Simulation summary

| Crystal | Case | Functional | Remark | Result |
|---|---|---|---|---|
| non-crystalline In-Zn oxide of metal composition In:Zn = 1:1 | O atom (neighbours Zn at 1.98 Å (which has 4 O), Zn at 2.00 Å (4 O), In at 2.10 Å (4 O), In at 2.39 Å (6 O)), defect-free, quenched sample 6 | LAK ΔSCF on r²SCAN geometries | not checked against measurements; a learned potential made the glass | XPS chemical shift ΔEb of the O 1s level relative to its mean in the defect-free film 0.42 eV |
| non-crystalline In-Ga oxide of metal composition In:Ga = 1:1 | O atom (neighbours Ga at 1.89 Å (which has 4 O), In at 2.09 Å (5 O), In at 2.22 Å (5 O), In at 2.30 Å (5 O); 2.52 Å from the defect) at an O vacancy holding one H (charge -1; as H on metal; the missing O was bonded to 1 In and 2 Ga; nearest metals Ga at 1.6 Å, Ga at 1.6 Å, In at 2.3 Å, In at 3.4 Å and Ga at 3.6 Å) | HSE06 ΔSCF on r²SCAN geometries | not checked against measurements; a learned potential made the glass; metals trap two of the electrons, and in HSE06 such forms are almost never as stable as charge +1; without the cell's charged background, about 0.2 eV higher per unit of positive charge | XPS chemical shift ΔEb of the O 1s level relative to its mean in the defect-free film 0.20 eV |
| bare, unpassivated (001) surface of the monoclinic polymorph of HfO2 | O atom (bonded to C and Si, and to 2 Hf of the surface) of intact adsorbed Si(OEt)4, coverage 0.95 per nm² | r²SCAN ΔSCF on r²SCAN+rVV10 geometries | not checked against measurements; the surface is metastable, as it has a lower form; partly dissociated, with a bond stretched by over 18%; at best metastable, as a reacted form is lower | ΔEB(O 1s) relative to O bound to C and Si in gaseous Si(OC₂H₅)₄ 0.06 eV; initial-state part of the O 1s shift (relative to O bonded to C and Si in gaseous Si(OEt)4) 1.92 eV; final-state (screening) part of the O 1s shift (relative to O bonded to C and Si in gaseous Si(OEt)4) -1.86 eV |
| SiO2 on Si0.75Ge0.25(001) biaxially strained to the Si lattice constant | O atom (bonded to 2 Si at 1.63 to 1.66 Å with an angle of 130°; 3.4 Å from the defect's centre; 0.8 Å into the amorphous SiO2 from the interface) at a Si dangling bond (backed by three Si) (charge 0; spin moment 1 μB; 0.8 Å into the Si0.75Ge0.25 from the interface) in a stack | PBEsol ΔSCF on HSE06 geometries | atoms' shifts narrowly missed their lab check; one small model of the interface; the alloy is an ordered stand-in; the mean of any spin-split line | O 1s binding energy shift relative to the average inside the defect-free amorphous SiO2 -1.14 eV |